monoclinic BiSbGeO₅ in Cm, monoclinic by DFT (PBEsol) (remark: doubtful) → mean electron mass 0.52 electron masses